pristine NiSi(010) in the Pnma setting with b as the smallest lattice parameter, C atom (in C8H13Pt; bonded to 3 H and Pt; C-Pt 2.06 Å) of reacted Pt(MeCp)Me3 (split into C8H13Pt (on Si) and CH3 (on Si)), surface coverage 0.89 nm⁻² by PBEsol ΔSCF on r²SCAN+rVV10 geometries (remark: not checked against measurements; the thin slab distorts; the surface is metastable, as it has a lower form; other products may be lower) -> core-level C 1s binding-energy shift (relative to C bonded to 3 H and Pt in gaseous Pt(MeCp)Me3, after adding the adsorbate-free surface's work function) -0.53 eV
InGaZnO4 (amorphous), Zn atom (bonded to 4 O; to 3 O without the defect; 2.62 Å from the defect) at interstitial H (charge +1; as a hydroxyl; nearest metals Zn at 2.3 Å, Zn at 2.6 Å, Zn at 2.6 Å, Zn at 2.7 Å and Ga at 2.8 Å) by r²SCAN (remark: not checked against measurements; a learned potential made the glass; without the cell's charged background, about 0.2 eV higher per unit of positive charge; with the core hole its sign may differ) -> initial-state Zn 1s binding-energy shift (relative to its element's mean in the defect-free film) 1.06 eV, initial-state Zn 1s binding-energy shift (relative to the same atom without the defect) 0.24 eV
the gas-phase reaction SiH3(OSiMe3) → SiH2 + SiMe3(OH) by ωB97M-V//PBE0-D3(BJ) (remark: not checked against measurements) -> reaction enthalpy at 298 K 326.2 kJ/mol, Gibbs energy of reaction at 298 K and 1 bar 281 kJ/mol, Gibbs energy of reaction at 500 K and 1 bar 247 kJ/mol, Gibbs energy of reaction at 700 K and 1 bar 213 kJ/mol
a (100) superlattice of rutile TiO2 and ZrO2, 2 and 2 cation planes in turn, stress-free, space group Pc, the ideal rutile cell's axes by GGA-PBEsol (remark: not checked against measurements) -> lattice constant a 4.716 Å, lattice constant b 4.707 Å, lattice constant c 3.147 Å, volume per formula unit 34.93 Å³, largest deviation of a cell angle from 90° 0.2 degrees
a Si dangling bond (backed by two O and one Si) near the interface of SiO2 on Si(001) (model 2), 0.9 Å into the amorphous SiO2 from interface 1, total charge 0, reaction: Si-H + HF → Si-F + H2 by r²SCAN + transition-state theory with a kT/h prefactor (remark: one path at one site in one model; the reactants have a lower arrangement; not checked against measurements) -> log10 of the zero-point-corrected forward rate per second (at 125 °C) -0.3, log10 of the zero-point-corrected forward rate per second (at 400 °C) 5.3
Si4O5N2/Si(001), Si atom (bonded to 1 O at 1.65 Å and 3 Si at 2.32 to 2.36 Å; 3.7 Å from the defect's centre; 2.5 Å into the Si from the interface) at an N vacancy (charge 0; spin moment 1 μB; 1.0 Å into the amorphous Si4O5N2 from the interface) in a stack by r²SCAN ΔSCF on HSE06 geometries (remark: atoms' shifts narrowly missed their lab check; one small model of the interface; the mean of any spin-split line; atoms move off their sites; the frozen core made Si's shifts 12% too large in test molecules) -> core-level Si 2p binding-energy shift (relative to the mean line inside the Si without the defect) 0.47 eV
Ru/Si-terminated RuSi(110) (CsCl structure) with one Si atom at a depth of 2.1 Å replaced by W by BEEF-vdW on rescaled rev-vdW-DF2 geometries (remark: the same calculation in rev-vdW-DF2 missed its lab check on pure metals) -> substitution energy (W taken from solid W, Si returned to solid Si) 1.59 eV, segregation energy (from the like site 4.2 Å deep, negative if this site is favored) -0.55 eV
SiCl3 adsorbed on Si-terminated tetragonal MoSi2(112) precovered with 16.9 F per nm², 1.24 nm² cell by r²SCAN+rVV10//rev-vdW-DF2 (remark: the same calculation in rev-vdW-DF2 missed its lab check on clean surfaces; the surface itself rearranges; the layer rearranges into a higher form than its reference, and a lower one may exist; may include a further rebuilding of the surface) -> formation energy (against HCl(g), SiH4(g) and H2(g)) -1.76 eV
polar orthorhombic (Pca21) Hf0.5Zr0.5O2 with Al on 12.5% of the cation sites, Ce on 6.25% of the cation sites and compensating vacancies on 3.12% of the O sites, stress-free, one quasi-random Hf13Zr13Al4Ce2O62 cell, uniform polarization reversal through the tetragonal structure by r²SCAN+rVV10 (remark: not checked against measurements; the tetragonal structure is distorted; the reversed state isn't stable) -> barrier to reach the tetragonal phase 11.5 meV per formula unit
free-standing TiO2(101) thin film (rutile, P42/mnm, 6 cation layers), (2×1) cell, 2 NH3(ads)/50 Å² on each side by LDA on r²SCAN+rVV10 geometries (remark: not checked against measurements; sensitive to the arrangement of H) -> magnitude of the difference between its faces' vacuum levels 0.00 eV
SiO2 (amorphous, Si:OH = 6:1, model formula Si36O75H6), reaction Si-O + HF → Si-F + H-O of one molecule with one Si-O bond, transition state for attack on a representative 1.62 Å Si–O bond, attacked Si coordinated by 4 O, leaving O by 2 Si at 142° to that bond by r²SCAN+rVV10 (remark: the glass is a bond-switching model) -> imaginary wavenumber with the rest of the glass held still 174 cm-1, distance from the attacked Si to the leaving O 1.75 Å, distance from the attacked Si to the molecule's F 2.04 Å, distance from the molecule's F to the transferred H 1.29 Å, distance from the leaving O to the transferred H 1.08 Å
the reaction CoCp(CO)2(g) + 2 SiH3N(CH3)2(g) → CoSi2(s) + 2 CH3NCH2(g) + 5/2 C2H2(g) + 2 CO(g) + 4 H2(g) by rev-vdW-DF2 (remark: this method missed its lab check, putting depositions too far uphill) -> electronic reaction energy 8.19 eV, reaction free energy with each gas at 1 bar (200 °C) 2.50 eV, reaction free energy with each gas at 1 bar (300 °C) 1.49 eV, reaction free energy with each gas at 1 bar (400 °C) 0.46 eV
dimer-reconstructed Si(100)-(2×1) surface with each dimer atom capped by one Cl, etch step (*Si)2(*SiCl)Si• + F2(g) → (*Si)2(*SiCl)SiF + F(g) (the dangling bond taking F from F2), 1.18 nm² slab cell by r²SCAN+rVV10 (remark: this method missed its lab check on barriers; its electronic state is in doubt; no saddle was found; other bonds change too; semilocal DFT tends to lower or remove radicals' barriers) -> overall barrier (largest rise from any state to a later one, desorption included) 3.61 eV
HfO2 (space group #29), H–Al complex (H_i–Al_Hf), charge -2, C1 symmetry, local vibrational mode: the 3rd highest of 3 by r²SCAN -> isotope shift of the harmonic wavenumber (D in place of the defect's H) -289.6 cm-1, harmonic H/D wavenumber ratio (D in place of the defect's H) 1.350, isotope shift of the harmonic wavenumber (¹⁸O in place of ¹⁶O at an O 2.27 Å from the defect's H) -1.8 cm-1
(101)-oriented alpha-cristobalite SiO2 with 4.9 Q3 Si-OH surface sites per nm², band of the O-H stretch of OH bonded to Hf and Si (one mode per cell) at the reacting site before the step Hf-O-H* + SiH3(NiPr2) → Hf-O-SiH3* + HNiPr2 (earlier: HfCl4 binds at O-H and loses Cl as HCl, then H2O replaces the grafted group's Cl with OH, releasing HCl (three times)), 1.6 nm² per periodic cell by rev-vdW-DF2 (remark: such values missed their lab check in r2SCAN+rVV10) -> harmonic wavenumber 3574 cm-1
lone Ta atom on a substrate-free h-BN monolayer having a single vacancy at an N site by rev-vdW-DF2 on r²SCAN+rVV10 geometries (remark: the same calculation in r2SCAN+rVV10 missed its lab check) -> energy relative to the free atom (at the transition state for passing through) -2.86 eV, energy relative to an adatom on the pristine sheet (at the transition state for passing through) -2.19 eV
Cu (space group #225), Si_Cu–Si_Cu defect pair, supercell size: 108 sites by PBEsol on rescaled r²SCAN geometries (remark: the same calculation in r2SCAN missed its lab check on indium's pairs in Cu and Ag; may not be converged with the k-mesh) -> binding energy (of the most stable configuration found, positive if they attract) 0.004 eV
Mo_5 cluster on the clean RuO2(110) surface, prior to any reaction with the substrate by GGA-PBEsol (remark: the same calculation in r2SCAN+rVV10 missed its lab check; a larger cell may hold a lower, longer shape; rests on an intact structure that is metastable against reacting with the surface; the slab's magnetism may be an artefact) -> energy of the heaped or upright form less the flat-lying form -0.62 eV
Cl-terminated Si(001)-(2×1) with one subsurface P atom directly below the reaction site, reaction H(g) + Cl* → HCl(g) (abstraction by a radical) at a surface Si atom, in-plane supercell area 2.36 nm² by transition-state theory on HSE06-D3(BJ)//r²SCAN+rVV10 (remark: r2SCAN+rVV10 missed its lab check on barriers; its electronic state is in doubt) -> log10 of the rate of crossing the barrier in s⁻¹ (from the gas at 1 Torr, per free site, 400 °C) 3.3, log10 of the rate of crossing the barrier in s⁻¹ (from the gas at 1 Torr, per free site, 600 °C) 3.9, log10 of the rate of crossing the barrier in s⁻¹ (from the gas at 1 Torr, per free site, 800 °C) 4.4, log10 of the rate of crossing the barrier in s⁻¹ (from the gas at 1 Torr, per free site, 1000 °C) 4.6
amorphous 2:1:1 indium-gallium-zinc oxide, O atom (bonded to 2 In and 1 Zn at 1.88 to 2.09 Å), quenched sample no. 7, free of defects by r²SCAN (remark: such values missed their lab check; a learned potential made the glass) -> quadrupole coupling C_Q of ¹⁷O 3.58 MHz, field-gradient asymmetry η 0.21
OH-terminated α-Al2O3(0001) with a bridging-OH coverage of 15.3 per nm², reaction O-H* + SiMe3(OEt) → O-SiMe3* + EtOH (first ligand exchange), in-plane supercell area 1.37 nm² by r²SCAN+rVV10 -> zero-point correction to the activation barrier (from the adsorbed state) -0.09 eV, zero-point correction to the transition-state energy (relative to the separated reactants) -0.09 eV, zero-point correction to the adsorption energy before reaction 0.01 eV, zero-point correction to the reaction energy (from the separated reactants to the separated products) -0.04 eV
zinc-blende GaAs (space group F-43m), interstitial B, in the lowest form on its migration path by GGA-PBEsol (remark: a rival form or path lies close; the same calculation in r2SCAN missed its lab check) -> lowest principal value of the elastic dipole (positive if it expands the crystal) (charge +1, Fermi level at the valence band top) 1.3 eV, middle principal value of the elastic dipole (positive if it expands the crystal) (charge +1, Fermi level at the valence band top) 7.3 eV, highest principal value of the elastic dipole (positive if it expands the crystal) (charge +1, Fermi level at the valence band top) 15.3 eV
isolated N⁰–Rb⁰ atom pair, head-on approach along the lowest potential curve found, at the stated c.m. energy by scalar-relativistic r²SCAN (remark: not checked against measurements) -> distance of closest approach (at 1000 eV) 0.4079 Å, distance of closest approach (at 3000 eV) 0.2601 Å
SiO2 on Si3N4, N atom (bonded to 3 Si at 1.73 to 1.80 Å; 6.7 Å into the amorphous Si3N4 from the interface) in a stack by r²SCAN ΔSCF on HSE06 geometries (remark: atoms' shifts narrowly missed their lab check; one small model of the interface) -> core-level N 1s binding-energy shift (relative to the mean line inside the amorphous Si3N4) 0.18 eV